Calculated properties

We ran r2SCAN molecular dynamics on the recoil ejection of S from the surface of reconstructed bare monoclinic HfO2(001) with O then replaced by S at 2.8 per nm² (8.662 eV S recoil perpendicular to and away from the surface, outermost site, 2 S–Hf surface bonds, cell area 1.06 nm², 0 K, one run) and found that its upward displacement of the S atom at 7.59 fs is 0.54 Å, its upward displacement of the S atom at 15.97 fs is 1.07 Å, its upward displacement of the S atom at 24.22 fs is 1.51 Å, its upward displacement of the S atom at 36.74 fs is 2.04 Å, its upward displacement of the S atom at 53.17 fs is 2.57 Å and its upward displacement of the S atom at 71.17 fs is 3.04 Å.